1. orthorhombic Y₄GaSbS₉ (No. 41): HSE06 calculated VBM–CBM gap 3.2 eV [expt.: Y4GaSbS9 (orthorhombic): band gap 2.06 eV]
2. Rb2Hg3ZnF12 (R-3m): HSE06 calculated VBM–CBM gap 0.0 eV
3. rhombohedral La₈SiTe₄S₃ (No. 166): r²SCAN+rVV10 calculated VBM–CBM gap 0.0 eV
4. ScMoO4Cl (P4/nmm): HSE06 calculated VBM–CBM gap 4.4 eV
5. orthorhombic RbCu₃Sc₂S₅ (No. 63): r2SCAN calculated VBM–CBM gap 1.3 eV
6. Pd2RhSn (P4/mmm): r2SCAN calculated VBM–CBM gap 0.0 eV
7. Remeika phase La₃Ir₄Sn₁₃: r2SCAN calculated VBM–CBM gap 0.0 eV [expt.: band gap 0 eV (Pr3Rh4Sn13 type, cP40, a metal, no gap)]
8. rhombohedral Li₂TlYBr₆ (No. 146): HSE06 calculated VBM–CBM gap 4.7 eV